{"compound": "anatase hafnium oxide(100) slab", "method": "r2SCAN", "surface energy [J/m²]": 1.19}
{"compound": "tetragonal Cu7Be6(130) slab", "space_group": "P4/m", "method": "r2SCAN", "work function [eV]": 4.96}
{"compound": "orthorhombic ordered SnTe0.2S0.8", "space_group": "Cmc21", "method": "HSEsol", "calculated least direct gap [eV]": 1.12, "density [g/cm³]": 5.54, "energy above competing phases [meV/atom]": 27}
{"compound": "monoclinic Mn2Sb2S5", "space_group": "C2/m", "method": "r2SCAN+rVV10", "bulk modulus [GPa]": 52}